DFT results

r2SCAN on HSE06 geometries run on diamond cubic Si, Y interstitial, charge +1, spin 1, about C3v symmetry, nucleus: Si with 4 Si at 2.31 to 2.35 Å, 4.87 Å from the atom with the most spin, mean of 3 alike (remark: the ground state is unsure; the isotropic part lacks core polarization) finished: isotropic part of the ²⁹Si hyperfine tensor = -7.73 MHz, anisotropic part b of the silicon-29 hyperfine interaction (where A∥ = a + 2b) = 0.15 MHz